First-principles data

monoclinic C$_{11}$H$_{14}$BrNO$_3$ (space group P2$_1$, monoclinic) by r2SCAN+rVV10 -> m$_h$* (12° from c*) 13 m₀, hole effective mass at 12 degrees from the crystallographic a direction 24 m₀, hole effective mass along the b axis 27 m₀
rhombohedral Cr2 Li1 O6 V1 (space group R3, rhombohedral) by r2SCAN+U -> hole effective mass m$_h$* in the (001) plane 5.1 m₀, hole eff. mass (c direction) 2.4 m₀
monoclinic Ac2 La1 Rb3 S6 (space group C2/m, monoclinic) by r2SCAN+rVV10 -> hole effective mass along the b axis 2.4 m₀, m$_h$* at 30° from [101] 2.7 m₀, m$_h$* at 11° from [10−1] 5.1 m₀
trigonal H6 Ir1 Pb1 Tl1 (space group P3m1, trigonal) by r2SCAN meta-GGA -> hole effective mass m$_h$* in the (001) plane 2.0 m₀, hole eff. mass (c direction) 2.8 m₀